Calculated properties

| crystal | symmetry | system | functional | remark | surface energy [J/m2] |
|---|---|---|---|---|---|
| tetragonal Cu1 Ir1 Mg4(110) surface | P4/mmm | film 9.1 angstroms in thickness | HSE03 | doubtful: it includes the strain energy of another functional's geometry | 1.26 |